First-principles data

We ran r²SCAN on Y3Ru [Pnma] and found that its Bader volume averaged over Y sites is 22.5 Å3 and its Bader volume averaged over Ru sites is 40.0 Å3.

When monoclinic Bi2SbSe6Tl3 [C2/m] is calculated with r2SCAN+rVV10, the CBM effective mass is 0.13 m0.

We ran r2SCAN+U shifted to the HSE06 gap on Al2MnO4 spinel [Fd-3m] and found that its direct absorption onset at α = 10 μm⁻¹ is 6.53 eV, its direct absorption coefficient at 589 nm is 0.00 per μm and its ideal solar conversion efficiency of a 0.5 micron thick PV cell without phonon-assisted absorption is 0.0 %.

When trigonal GeHf2Ni6 [P-3m1] is calculated with r²SCAN, the number of electrons in occupied 5d states per Hf atom is 3.1, the occupied Hf 5d band center relative to the Fermi level is -3.03 eV, the number of electrons in occupied 3d states per Ni atom is 8.8, the occupied Ni 3d band center relative to the Fermi level is -2.27 eV, the number of electrons in occupied 4s states per Ge atom is 1.4 and the occupied Ge 4s band center relative to the Fermi level is -10.18 eV.